Simulation summary

| Compound | Symmetry | Functional | Result |
|---|---|---|---|
| Ru₂TmGe₂ | No. 139 | r²SCAN | formation energy per atom -0.69 eV atom⁻¹ |
| Y6GaTe3Se2 | C2/m | r²SCAN+rVV10 | Y 4d contribution to N(E_F) in states per eV per Y atom 0.65; Ga 4s contribution to N(E_F) in states per eV per Ga atom 0.005; Ga 4p contribution to N(E_F) in states per eV per Ga atom 0.17; Te 5s contribution to N(E_F) in states per eV per Te atom 0.004; Te 5p contribution to N(E_F) in states per eV per Te atom 0.086; Se 4p contribution to N(E_F) in states per eV per Se atom 0.052 |
| Pd₆RuTa₂ | No. 12 | r²SCAN | DOS at the Fermi level 0.71 per eV per atom |
| Cu₇SrO₁₂ | No. 204 | r²SCAN | V_zz(Sr) 0.00 ×10²¹ V/m²; V_zz(O) -15.9 ×10²¹ V/m²; electric field gradient asymmetry η at the oxygen nucleus 0.29; magnitude of C_Q(O) 9.84 MHz; highest ν_NQR(O) 2.90 MHz |
| Cu₂NiCa₂ | No. 71 | r²SCAN | V/N 19.1 Å3/atom |
| Tl2RhF6 | P-3m1 | HSE | calculated E_gap 1.77 eV |
| TiScSbO₆ | No. 163 | r²SCAN | mean Bader atomic volume of scandium 8.8 Å3; mean Bader atomic volume of titanium 6.8 Å3; mean Bader atomic volume of antimony 8.8 Å3; mean Bader atomic volume of oxygen 13.1 Å3 |
| Ru₂Ca₂Si₂B | No. 12 | r²SCAN | average Bader charge of Ca 1.41 e; average Bader charge of Ru -1.12 e; average Bader charge of Si -0.15 e; average Bader charge of B -0.29 e |
| UHBr₂ | No. 194 | r²SCAN+rVV10 | conduction-band effective mass 8.50 m_e |
| Fe5Zn3 | Cmmm | r²SCAN | mean Bader atomic volume of iron 12.2 Å3; mean Bader atomic volume of zinc 12.6 Å3 |
| HfNbN | P3m1 | r²SCAN | optical absorption per unit volume of a small spherical particle in water between 400 and 700 nm 13 μm²/μm³; optical absorption per unit volume of a small spherical particle in water between 700 and 1350 nm 4.5 μm²/μm³ |
| ordered Ga₁.₇₅Al₀.₂₅O₃ | No. 2 | r²SCAN | C24 25.7 GPa; C25 7.9 GPa; C26 18.4 GPa; C34 -2.9 GPa; C35 -11.0 GPa; C36 -16.5 GPa |
| CdC₂H₃PO₃·H₂O | No. 31 | r²SCAN+rVV10 | bulk modulus −V(∂P/∂V) 18.1 GPa |
| AlCu₃ | No. 194 | r²SCAN | bulk resistivity times mean free path along the axis where the product is largest 8.97 ×10⁻¹⁶ Ω m² |
| Sn₂Cu₂Sr | No. 12 | r²SCAN | C44 49.8 GPa; C55 33.1 GPa; C66 25.4 GPa; C15 -6.6 GPa; C25 9.9 GPa; C35 -16.7 GPa |
| InPd₄Sb₁₂ | No. 204 | r²SCAN+rVV10 | bulk modulus 81 GPa |